P4 Si2 Ta1 (P63/mmc, hexagonal) by r2SCAN+D4 => ΔHf -0.38 eV per atom
Cr3 Mg16 S19 (I4/mmm, tetragonal) by r2SCAN => ΔHf -1.55 eV per atom
B2 C12 Cs1 (P6/m, hexagonal) by r2SCAN => ΔHf -0.03 eV per atom
cubic LaH2 by r2SCAN => ΔHf -0.74 eV per atom [experimental value: formation enthalpy -48.3 kcal/mol (298 K)]
O3 Si1 Zn1 (Pbcn, orthorhombic) by r2SCAN => ΔHf -2.46 eV per atom [experimental value: O3 Si1 Zn1 (orthorhombic, Pbca): formation enthalpy -1232 kJ/mol]
Fe2HfSi (Fm-3m) by r2SCAN => ΔHf -0.33 eV per atom
Cl6 V1 W1 (P-31m, trigonal) by r2SCAN+U+rVV10 => ΔHf -1.24 eV per atom
Si2 V1 (I4/mmm, tetragonal) by PBEsol => ΔHf -0.52 eV per atom [experimental value: Si2 V1 (hexagonal, P6222): formation enthalpy -122.2 kJ/mol (298 K)]
P1 S2 Sc2 Tl1 (P-3m1, trigonal) by r2SCAN => ΔHf -1.62 eV per atom
Cu1 Ge1 H2 Tb1 (P63/mmc, hexagonal) by PBEsol => ΔHf -0.55 eV per atom
Mg1 N14 P8 (Cmcm, orthorhombic) by HSE06 => ΔHf -0.52 eV per atom
Sc4SbSeBr4 (P2/c) by r2SCAN => ΔHf -1.66 eV per atom
La1 O4 Sr3 (Pm-3m, cubic) by r2SCAN => ΔHf -2.94 eV per atom
Al2 Li1 Mg4 Na3 O24 P6 (Cc, monoclinic) by r2SCAN => ΔHf -2.72 eV per atom
Fe3Pd2 (I4/mmm) by r2SCAN => ΔHf -0.10 eV per atom
Nb1 O5 U1 (P21/c, monoclinic) by r2SCAN => ΔHf -3.18 eV per atom
KGaTe2 (Cc) by r2SCAN+rVV10 => ΔHf -0.83 eV per atom
Hf3V4O16 (C2), no spin by r2SCAN+U => ΔHf -2.89 eV per atom
In6Se7 (R-3m) by r2SCAN => ΔHf -0.60 eV per atom
Cd1 Ga1 K1 Sb2 (Pnma, orthorhombic) by HSE06+D3 => ΔHf -0.30 eV per atom
In11 S16 (C2/m, monoclinic) by PBEsol => ΔHf -0.59 eV per atom
wurtzite CdSe (P63mc) by r2SCAN => ΔHf -0.77 eV per atom [experimental value: formation enthalpy -136 kJ/mol, or -0.705 eV/atom (α (hexagonal), 298 K)]
In1 Ir2 Pt4 Sn1 (P4/mmm, tetragonal) by PBEsol => ΔHf -0.20 eV per atom
HfTaPS (Imm2) by r2SCAN => ΔHf -1.30 eV per atom